{"formula": "SrCoIrO6", "sg": "P312", "xc": "r2SCAN+U", "worst-axis resistivity scaling figure of merit ρ0 × λ [×10⁻¹⁶ Ω m²]": 642}